Computed values

RPBE//rev-vdW-DF2 gives the reaction N2H4* → 2 NH2* on Ru(0001) precovered with 3.1 Me-amd per nm² (1.59 nm² cell, Me-amd: N,N'-dimethylacetamidinate) (remark: the clean surface's cell may differ in width) a change in transition-state energy from the clean surface, with both energies relative to the gas of 1.75 eV.